Calculated properties

Within r2SCAN, ordered Ta0.5Nb0.5Mo (#123) is found to have a room-temperature resistivity of 4.8 micro-ohm cm.
Within PBEsol, HfPdZnSi2 (#119) is found to have a room-temperature resistivity of 38.2 micro-ohm cm.
BaY (#59) was studied in r2SCAN (remark: doubtful), where its room-temperature resistivity equals 161.0 micro-ohm cm.
Within r2SCAN, TaZn3 (#123) is found to have a room-temperature resistivity of 10.8 micro-ohm cm.
Within r2SCAN, fluorite-type CoSi2 (Fm-3m) (-1% biaxial strain in the (111) plane) is found to have a room-temperature resistivity of 8.7 micro-ohm cm. In experiments on unstrained CoSi2 (Fm-3m), the resistivity is 24 μΩ cm.
ZrNb2C2 (#71) was studied in PBEsol, where its room-temperature resistivity equals 16.5 micro-ohm cm.
Within r2SCAN, MoCu2 (#227) is found to have a room-temperature resistivity of 29.6 micro-ohm cm.
PtAu (#194) was studied in PBEsol, where its room-temperature resistivity equals 5.7 micro-ohm cm. In the lab, Au0.5Pt0.5 (alloy) shows a resistivity of 43.5 μΩ cm (quenched single-phase solid solution, approximate maximum near 50% Au).